Relaxed structures from a DFT study of CH4 adsorbed on α-cristobalite SiO2(101) with 4.9 Si-H per nm²

They can include metastable forms and reference structures, such as a clean host or a free molecule. Learned potentials proposed many of the starting structures, and made any amorphous part.

A slab (CH20O56Si32), relaxed in r2SCAN+rVV10 with the first 40 atoms held:
109
Lattice="12.8567 0 0 -2.0524 12.6918 0 0 0 25" pbc="T T F"
H 7.08 2.814 5
H 3.353 5.987 5
H -0.375 9.16 5
H 8.755 12.333 5
H 1.73 0.184 5.474
H 10.859 3.357 5.474
H 7.132 6.53 5.474
H 3.405 9.703 5.474
O 5.86 1.102 6.332
O 2.133 4.275 6.332
O 11.262 7.448 6.332
O 7.535 10.621 6.332
Si 6.589 2.542 6.355
Si 2.862 5.715 6.355
Si -0.866 8.888 6.355
Si 8.264 12.061 6.355
Si 2.254 0.294 6.843
O 9.267 0.518 6.773
Si 11.383 3.467 6.843
O 5.539 3.691 6.773
Si 7.656 6.64 6.843
O 1.812 6.864 6.773
Si 3.929 9.813 6.843
O 10.941 10.037 6.773
O 0 2.816 6.898
O 9.129 5.989 6.898
O 5.402 9.162 6.898
O 1.675 12.335 6.898
Si 5.232 0.017 7.345
O 2.383 1.84 7.29
Si 1.505 3.19 7.345
O 11.512 5.013 7.29
Si 10.634 6.363 7.345
O 7.785 8.186 7.29
Si 6.907 9.536 7.345
O 4.058 11.358 7.29
O 7.806 2.577 7.414
O 4.078 5.75 7.414
O 0.351 8.923 7.414
O 9.48 12.096 7.414
Si 9.104 1.719 7.845
Si 5.376 4.892 7.845
Si 1.649 8.065 7.844
Si 10.778 11.238 7.845
O 10.408 2.673 7.865
O 6.681 5.846 7.865
O 2.953 9.019 7.865
O -0.774 12.192 7.865
O 5.265 0.643 8.835
O 1.537 3.815 8.836
O 10.669 6.989 8.836
O 6.939 10.159 8.837
O 8.901 1.124 9.329
O 5.172 4.301 9.33
O 1.445 7.472 9.329
O 10.575 10.643 9.329
Si 4.701 0.36 10.32
O 0.23 2.104 10.325
Si 0.979 3.536 10.323
O 9.362 5.275 10.319
Si 10.107 6.709 10.321
O 5.633 8.442 10.319
Si 6.377 9.877 10.322
O 1.902 11.619 10.314
O 3.654 1.516 10.736
O -0.063 4.696 10.739
O 9.064 7.868 10.736
O 5.334 11.037 10.736
Si 9.508 1.274 10.819
Si 5.782 4.444 10.819
Si 2.054 7.623 10.818
Si -1.674 10.793 10.819
O 10.976 0.607 10.897
O 7.252 3.782 10.89
O 3.52 6.954 10.895
O -0.207 10.125 10.897
O 9.656 2.826 11.249
O 2.201 9.174 11.249
O -1.527 12.345 11.249
Si 12.484 0.997 11.343
Si 8.759 4.171 11.339
O 5.921 5.994 11.262
Si 5.028 7.342 11.345
Si 1.301 10.517 11.339
O 5.904 0.388 11.4
O 2.185 3.568 11.399
O 11.309 6.738 11.402
O 7.58 9.909 11.402
O 8.518 0.506 11.834
Si 3.495 2.711 11.825
O 4.803 3.662 11.832
Si -0.232 5.89 11.827
O 1.065 6.856 11.835
Si 8.896 9.061 11.825
O 10.193 10.027 11.837
Si 5.167 12.232 11.824
H 12.52 1.513 12.72
H 8.794 4.689 12.715
H 5.064 7.87 12.717
H 1.339 11.039 12.713
H 3.311 2.172 13.176
H -0.409 5.353 13.179
H 8.716 8.521 13.177
H 4.987 11.695 13.176
H 2.979 5.555 13.336
H 4.497 5.362 14.243
C 3.425 5.535 14.329
H 3.245 6.486 14.826
H 2.977 4.732 14.912

A slab (CH20O56Si32), relaxed in r2SCAN+rVV10 with the first 40 atoms held:
109
Lattice="12.8567 0 0 -2.0524 12.6918 0 0 0 25" pbc="T T F"
H 7.08 2.814 5
H 3.353 5.987 5
H -0.375 9.16 5
H 8.755 12.333 5
H 1.73 0.184 5.474
H 10.859 3.357 5.474
H 7.132 6.53 5.474
H 3.405 9.703 5.474
O 5.86 1.102 6.332
O 2.133 4.275 6.332
O 11.262 7.448 6.332
O 7.535 10.621 6.332
Si 6.589 2.542 6.355
Si 2.862 5.715 6.355
Si -0.866 8.888 6.355
Si 8.264 12.061 6.355
Si 2.254 0.294 6.843
O 9.267 0.518 6.773
Si 11.383 3.467 6.843
O 5.539 3.691 6.773
Si 7.656 6.64 6.843
O 1.812 6.864 6.773
Si 3.929 9.813 6.843
O 10.941 10.037 6.773
O 0 2.816 6.898
O 9.129 5.989 6.898
O 5.402 9.162 6.898
O 1.675 12.335 6.898
Si 5.232 0.017 7.345
O 2.383 1.84 7.29
Si 1.505 3.19 7.345
O 11.512 5.013 7.29
Si 10.634 6.363 7.345
O 7.785 8.186 7.29
Si 6.907 9.536 7.345
O 4.058 11.358 7.29
O 7.806 2.577 7.414
O 4.078 5.75 7.414
O 0.351 8.923 7.414
O 9.48 12.096 7.414
Si 9.104 1.719 7.845
Si 5.376 4.892 7.844
Si 1.649 8.065 7.844
Si 10.778 11.238 7.844
O 10.408 2.673 7.865
O 6.68 5.846 7.865
O 2.953 9.019 7.865
O -0.774 12.192 7.865
O 5.264 0.641 8.836
O 1.539 3.816 8.836
O 10.666 6.986 8.837
O 6.939 10.162 8.835
O 8.899 1.127 9.33
O 5.173 4.299 9.329
O 1.445 7.47 9.329
O 10.575 10.643 9.329
Si 4.704 0.365 10.322
O 0.228 2.104 10.317
Si 0.975 3.538 10.32
O 9.356 5.272 10.321
Si 10.102 6.706 10.322
O 5.626 8.449 10.314
Si 6.374 9.882 10.319
O 1.901 11.626 10.324
O 3.663 1.527 10.736
O -0.068 4.698 10.732
O 9.06 7.867 10.734
O 5.328 11.038 10.735
Si 9.507 1.273 10.82
Si 5.779 4.453 10.818
Si 2.051 7.622 10.819
Si -1.675 10.794 10.819
O 10.977 0.61 10.892
O 7.245 3.782 10.899
O 3.518 6.953 10.898
O -0.208 10.126 10.898
O 5.928 6.004 11.247
O 2.2 9.174 11.247
O -1.527 12.346 11.247
Si 12.484 0.999 11.338
O 9.647 2.823 11.259
Si 8.753 4.171 11.347
Si 5.027 7.347 11.339
Si 1.3 10.517 11.342
O 5.909 0.396 11.4
O 2.175 3.565 11.403
O 11.305 6.737 11.402
O 7.576 9.909 11.4
O 8.526 0.492 11.833
Si 3.492 2.72 11.825
O 4.787 3.689 11.834
Si -0.236 5.89 11.824
O 1.061 6.856 11.836
Si 8.893 9.061 11.823
O 10.19 10.027 11.834
Si 5.167 12.232 11.826
H 12.521 1.517 12.714
H 8.793 4.697 12.719
H 5.066 7.867 12.714
H 1.338 11.032 12.72
H 3.317 2.18 13.177
H -0.415 5.348 13.175
H 8.713 8.523 13.175
H 4.984 11.693 13.177
H 6.676 2.377 13.31
H 8.118 2.194 14.336
C 7.046 2.385 14.333
H 6.846 3.357 14.779
H 6.54 1.612 14.907

A slab (CH20O56Si32), relaxed in r2SCAN+rVV10 with the first 40 atoms held:
109
Lattice="12.8567 0 0 -2.0524 12.6918 0 0 0 25" pbc="T T F"
H 7.08 2.814 5
H 3.353 5.987 5
H -0.375 9.16 5
H 8.755 12.333 5
H 1.73 0.184 5.474
H 10.859 3.357 5.474
H 7.132 6.53 5.474
H 3.405 9.703 5.474
O 5.86 1.102 6.332
O 2.133 4.275 6.332
O 11.262 7.448 6.332
O 7.535 10.621 6.332
Si 6.589 2.542 6.355
Si 2.862 5.715 6.355
Si -0.866 8.888 6.355
Si 8.264 12.061 6.355
Si 2.254 0.294 6.843
O 9.267 0.518 6.773
Si 11.383 3.467 6.843
O 5.539 3.691 6.773
Si 7.656 6.64 6.843
O 1.812 6.864 6.773
Si 3.929 9.813 6.843
O 10.941 10.037 6.773
O 0 2.816 6.898
O 9.129 5.989 6.898
O 5.402 9.162 6.898
O 1.675 12.335 6.898
Si 5.232 0.017 7.345
O 2.383 1.84 7.29
Si 1.505 3.19 7.345
O 11.512 5.013 7.29
Si 10.634 6.363 7.345
O 7.785 8.186 7.29
Si 6.907 9.536 7.345
O 4.058 11.358 7.29
O 7.806 2.577 7.414
O 4.078 5.75 7.414
O 0.351 8.923 7.414
O 9.48 12.096 7.414
Si 9.104 1.719 7.845
Si 5.376 4.892 7.845
Si 1.649 8.065 7.844
Si 10.778 11.238 7.845
O 10.408 2.673 7.865
O 6.681 5.846 7.865
O 2.953 9.019 7.865
O -0.774 12.192 7.865
O 5.264 0.643 8.835
O 1.537 3.815 8.836
O 10.668 6.989 8.836
O 6.939 10.159 8.837
O 8.901 1.124 9.329
O 5.171 4.301 9.33
O 1.445 7.472 9.329
O 10.575 10.643 9.329
Si 4.7 0.361 10.319
O 0.229 2.105 10.325
Si 0.978 3.537 10.323
O 9.361 5.276 10.319
Si 10.106 6.71 10.321
O 5.633 8.443 10.32
Si 6.377 9.878 10.322
O 1.9 11.62 10.313
O 3.653 1.517 10.736
O -0.063 4.698 10.738
O 9.063 7.869 10.735
O 5.333 11.037 10.736
Si 9.508 1.274 10.819
Si 5.781 4.445 10.82
Si 2.053 7.625 10.818
Si -1.675 10.794 10.819
O 10.975 0.607 10.898
O 7.251 3.783 10.89
O 3.519 6.955 10.897
O -0.208 10.125 10.898
O 9.655 2.826 11.249
O 2.201 9.176 11.248
O -1.527 12.346 11.248
Si 12.483 0.998 11.343
Si 8.758 4.171 11.339
O 5.921 5.994 11.262
Si 5.028 7.343 11.346
Si 1.301 10.518 11.339
O 5.903 0.388 11.4
O 2.184 3.568 11.399
O 11.308 6.739 11.402
O 7.579 9.91 11.402
O 8.517 0.506 11.834
Si 3.494 2.711 11.826
O 4.802 3.662 11.832
Si -0.233 5.892 11.826
O 1.063 6.859 11.835
Si 8.895 9.062 11.825
O 10.193 10.028 11.837
Si 5.166 12.232 11.823
H 12.52 1.513 12.72
H 8.793 4.689 12.715
H 5.066 7.872 12.717
H 1.339 11.04 12.713
H 3.31 2.172 13.177
H -0.409 5.353 13.179
H 8.716 8.522 13.176
H 4.987 11.695 13.176
H 2.965 5.559 13.326
H 4.454 5.372 14.28
C 3.381 5.544 14.331
H 3.185 6.499 14.816
H 2.914 4.745 14.905

A slab (CH20O56Si32), relaxed in r2SCAN+rVV10 with the first 40 atoms held:
109
Lattice="12.8567 0 0 -2.0524 12.6918 0 0 0 25" pbc="T T F"
H 7.08 2.814 5
H 3.353 5.987 5
H -0.375 9.16 5
H 8.755 12.333 5
H 1.73 0.184 5.474
H 10.859 3.357 5.474
H 7.132 6.53 5.474
H 3.405 9.703 5.474
O 5.86 1.102 6.332
O 2.133 4.275 6.332
O 11.262 7.448 6.332
O 7.535 10.621 6.332
Si 6.589 2.542 6.355
Si 2.862 5.715 6.355
Si -0.866 8.888 6.355
Si 8.264 12.061 6.355
Si 2.254 0.294 6.843
O 9.267 0.518 6.773
Si 11.383 3.467 6.843
O 5.539 3.691 6.773
Si 7.656 6.64 6.843
O 1.812 6.864 6.773
Si 3.929 9.813 6.843
O 10.941 10.037 6.773
O 0 2.816 6.898
O 9.129 5.989 6.898
O 5.402 9.162 6.898
O 1.675 12.335 6.898
Si 5.232 0.017 7.345
O 2.383 1.84 7.29
Si 1.505 3.19 7.345
O 11.512 5.013 7.29
Si 10.634 6.363 7.345
O 7.785 8.186 7.29
Si 6.907 9.536 7.345
O 4.058 11.358 7.29
O 7.806 2.577 7.414
O 4.078 5.75 7.414
O 0.351 8.923 7.414
O 9.48 12.096 7.414
Si 9.104 1.719 7.845
Si 5.376 4.892 7.845
Si 1.649 8.065 7.844
Si 10.778 11.238 7.845
O 10.408 2.673 7.865
O 6.681 5.846 7.865
O 2.953 9.019 7.865
O -0.774 12.192 7.865
O 5.264 0.643 8.835
O 1.537 3.815 8.836
O 10.668 6.989 8.836
O 6.939 10.159 8.837
O 8.901 1.124 9.329
O 5.171 4.301 9.33
O 1.445 7.472 9.329
O 10.574 10.643 9.329
Si 4.7 0.361 10.319
O 0.228 2.105 10.325
Si 0.978 3.537 10.323
O 9.361 5.276 10.319
Si 10.106 6.71 10.321
O 5.633 8.442 10.32
Si 6.376 9.878 10.322
O 1.9 11.62 10.313
O 3.653 1.516 10.736
O -0.064 4.698 10.738
O 9.063 7.869 10.735
O 5.333 11.037 10.736
Si 9.507 1.274 10.819
Si 5.781 4.445 10.82
Si 2.053 7.625 10.818
Si -1.675 10.794 10.819
O 10.975 0.607 10.898
O 7.251 3.783 10.891
O 3.519 6.955 10.897
O -0.208 10.125 10.898
O 9.655 2.826 11.249
O 2.201 9.176 11.248
O -1.527 12.346 11.248
Si 12.483 0.998 11.343
Si 8.758 4.171 11.339
O 5.92 5.994 11.262
Si 5.027 7.343 11.346
Si 1.301 10.518 11.339
O 5.902 0.388 11.4
O 2.183 3.567 11.399
O 11.307 6.738 11.402
O 7.579 9.909 11.402
O 8.517 0.506 11.834
Si 3.494 2.711 11.826
O 4.801 3.662 11.832
Si -0.233 5.891 11.826
O 1.063 6.859 11.835
Si 8.895 9.062 11.825
O 10.192 10.028 11.837
Si 5.166 12.232 11.823
H 12.52 1.513 12.72
H 8.793 4.689 12.715
H 5.066 7.871 12.717
H 1.339 11.04 12.713
H 3.31 2.171 13.176
H -0.41 5.353 13.179
H 8.716 8.522 13.176
H 4.987 11.695 13.176
H 2.961 5.56 13.32
H 4.446 5.375 14.282
C 3.371 5.54 14.328
H 3.165 6.489 14.819
H 2.906 4.733 14.892
